First-principles data

Q: What does RPBE//r2SCAN+rVV10 give for the reaction SiH3Cl(g) → SiH2Cl* + H* (dissociative adsorption) at two neighbouring rebonded atoms at a step's foot (bare Si and bare Si) on clean Si(001)-(2×1) with rebonded SB steps (lateral cell area of 4.73 nm²) (remark: r2SCAN+rVV10 missed its lab check on barriers; a structure isn't fully relaxed; its electronic state is in doubt; the steps were kept buckled, though a level form with spins is lower in some methods)?
A: The reverse reaction barrier is 1.92 eV.